Computed values

BEEF-vdW gives VW8 [I4/mmm] (+5.4% shear strain between [100] and [001]) a theoretical VBM–CBM gap of 0.00 eV.

DFT-r2SCAN predicts that stannite copper zinc silicon sulfide [#121] (under biaxial strain of -0.8% in the (110) plane) has a theoretical VBM–CBM gap of 1.68 eV. Experiment gives unstrained Cu2ZnSiS4 (orthorhombic, wurtzite-derived, Pmn21) a band gap of 3.25 eV.

PBEsol+SOC gives Ti2CoSb [P21/m] (on the lattice of Zr2CoSb) a theoretical VBM–CBM gap of 0.00 eV.

BEEF-vdW gives SnPd2Te3Se3 [#156] a theoretical VBM–CBM gap of 0.00 eV.

WC gives Pd3Pt3Si8 [#10] a theoretical VBM–CBM gap of 0.00 eV.

DFT-PBEsol predicts that Ba2Ca2AsBiS [#107] has a theoretical VBM–CBM gap of 0.39 eV.

DFT-HSE06 predicts that titanium orthosilicate (TiSiO4) [#47] (under biaxial strain of -1% in the (001) plane) has a theoretical VBM–CBM gap of 2.91 eV.

DFT-PBEsol gives Os2Au5Si [#55] a theoretical VBM–CBM gap of 0.00 eV.